Simulation summary

crystal  space group  case  functional  remark  result
Ir2NpSi2  Cmme  -  MS-B86bl  not the ground state  density of states within about 0.4 eV of the Fermi energy 1.231 states/eV per atom; spin polarisation of the electronic states near the Fermi level 62.14 %; largest on-site spin moment 3.429 μB
MoW2TaSe8  P-6m2  -  LDA  -  density of states within about 0.4 eV of the Fermi energy 0.218 states/eV per atom
Al6Rh6SiGe2  R-3  -  MS0  -  density of states within about 0.4 eV of the Fermi energy 0.397 states/eV per atom
Nb15Ta  Cmmm  neutral antisite Ta on the Nb sublattice (site 2 of 7), supercell of 32 atoms  vdW-DF3-opt2  -  density of states within about 0.4 eV of the Fermi energy 1.440 states/eV per atom
Nb4Ta3C2N5  P3m1  -  PBEsol  -  density of states within about 0.4 eV of the Fermi energy 0.366 states/eV per atom; GH 212.3 GPa; E_VRH 524.4 GPa; elastic stiffness constant C11 593.0 GPa; elastic stiffness constant C12 212.8 GPa; elastic stiffness constant C13 136.8 GPa
CuPt3Y2Ge4  P-4m2  -  PBEsol  -  density of states within about 0.4 eV of the Fermi energy 0.427 states/eV per atom
In5Te2SeS2  C2/m  neutral antisite Se on the Te sublattice, supercell of 30 atoms  PBEsol  -  density of states within about 0.4 eV of the Fermi energy 0.425 states/eV per atom
Cs2TaBrI5  I4mm  Te substituting for Br, 1 in 4  optB88-vdW  -  density of states within about 0.4 eV of the Fermi energy 0.674 states/eV per atom
PtSeTe  C2/m  neutral Pt vacancy (next to 3 Se and 3 Te), 36-atom cell  r2SCAN-L  -  density of states within about 0.4 eV of the Fermi energy 0.330 states/eV per atom
Ag2AuGeSe4  I-4  substitutional Cd impurity at the Ag site (site 2 of 2), 1 out of 8  r2SCAN  -  density of states within about 0.4 eV of the Fermi energy 0.455 states/eV per atom
Ni2PtCoFe4  Pmm2  substitutional Cu impurity at the Fe site (next to 4 Co, 4 Fe, 2 Ni and 2 Pt), 1 out of 16  r2SCAN  doubtful: the cells may differ in a second way, such as a distortion that only some of them made, so their differences needn't come from the stated change  density of states within about 0.4 eV of the Fermi energy 0.626 states/eV per atom; spin polarisation of the electronic states near the Fermi level -59.47 %
VNaRb2F6  Fm-3m  neutral missing F atom, supercell of 30 atoms  HSE06  -  density of states within about 0.4 eV of the Fermi energy 0.140 states/eV per atom; spin polarisation of the electronic states near the Fermi level 100 %; total spin moment per cell 7 μB; largest on-site spin moment 2.156 μB
Heusler GaMnCo2  Fm-3m  substitutional Ti impurity at the Ga site, 1 out of 8  r2SCAN  doubtful  density of states within about 0.4 eV of the Fermi energy 0.739 states/eV per atom; spin polarisation of the electronic states near the Fermi level 4.11 %; total spin moment per cell 35.95 μB; largest on-site spin moment 3.154 μB
Ir6Ti2B  Fm-3m  neutral missing B atom, supercell of 36 atoms  HISS  -  density of states within about 0.4 eV of the Fermi energy 0.228 states/eV per atom
Co4Nb2ZrGe4  Immm  -  HSE06  -  density of states within about 0.4 eV of the Fermi energy 0.371 states/eV per atom; excess enthalpy over a mechanical mixture of Immm Nb3Co4Ge4 and Immm Zr3Co4Ge4 -7.284 meV/atom
AlTi3  I4/mmm  -  TM  -  density of states within about 0.4 eV of the Fermi energy 1.079 states/eV per atom
Al3AuPt2Zr3  P31m  neutral missing Au atom, supercell of 54 atoms  BLYP  -  density of states within about 0.4 eV of the Fermi energy 0.600 states/eV per atom
PdNiRh8Ti6  I4/mmm  -  LDA  doubtful: the average over energy may be far from the value at the Fermi level itself, and can even change the other way  density of states within about 0.4 eV of the Fermi energy 0.813 states/eV per atom
Ba2AgZn4Al3  P-4m2  Pb substituting for Ag, 1 in 4  LDA  -  density of states within about 0.4 eV of the Fermi energy 0.533 states/eV per atom
Mn2CaBaO5  P4/mmm  neutral antisite Ca on the Mn sublattice, supercell of 36 atoms  r2SCAN+rVV10  not the ground state  density of states within about 0.4 eV of the Fermi energy 0.138 states/eV per atom; spin polarisation of the electronic states near the Fermi level 99.68 %; total spin moment per cell 27 μB; largest on-site spin moment 3.471 μB
GaNi2Y2  Immm  substitutional Pt impurity at the Ni site, 1 out of 12  PBEsol  -  density of states within about 0.4 eV of the Fermi energy 0.766 states/eV per atom
Nb12TaSb3  Pmmm  neutral missing Nb atom (site 1 of 5), supercell of 32 atoms  N12  -  density of states within about 0.4 eV of the Fermi energy 0.878 states/eV per atom
PdRh5Se8  I-4m2  neutral antisite Se on the Rh sublattice (6-fold site), supercell of 28 atoms  r2SCAN  -  density of states within about 0.4 eV of the Fermi energy 0.482 states/eV per atom
Mo2VTiN4  P3m1  substitutional Mn impurity at the vanadium site, 1 out of 4  mBEEF  doubtful: the cells may differ in a second way, such as a distortion that only some of them made, so their differences needn't come from the stated change  density of states within about 0.4 eV of the Fermi energy 0.438 states/eV per atom
MoTa2Si2C5  P3m1  -  WC  -  density of states within about 0.4 eV of the Fermi energy 0.424 states/eV per atom
Sc7CBr12  R3  substitutional I impurity at the Br site (site 3 of 4), 1 out of 24  HSE12s  doubtful: the cells may differ in a second way, such as a distortion that only some of them made, so their differences needn't come from the stated change  density of states within about 0.4 eV of the Fermi energy 0.277 states/eV per atom
Ag3Pd13  Amm2  neutral missing Pd atom (site 3 of 7), supercell of 32 atoms  AM05  -  density of states within about 0.4 eV of the Fermi energy 1.437 states/eV per atom
CrMnYSi2  I-4m2  neutral missing Cr atom, supercell of 25 atoms  HISS  -  density of states within about 0.4 eV of the Fermi energy 0.241 states/eV per atom; spin polarisation of the electronic states near the Fermi level -0.11 %; total spin moment per cell 4.428 μB; largest on-site spin moment 4.066 μB
Co3Si  P63/mmc  Pb substituting for Co, 1 in 18  HISS  -  density of states within about 0.4 eV of the Fermi energy 0.332 states/eV per atom
ZrCrCN  R3m  neutral H at an interstitial site, supercell of 28 atoms  r2SCAN-L  not the ground state  density of states within about 0.4 eV of the Fermi energy 0.284 states/eV per atom; spin polarisation of the electronic states near the Fermi level 41.30 %; total spin moment per cell 18.79 μB; largest on-site spin moment 2.639 μB
GaPd7As2Te2  I4/mmm  -  r2SCAN+SOC  -  density of states within about 0.4 eV of the Fermi energy 0.325 states/eV per atom
TiPdGe  P-62m  Nb substituting for Pd, 11.1% Nb  r2SCAN  -  density of states within about 0.4 eV of the Fermi energy 0.558 states/eV per atom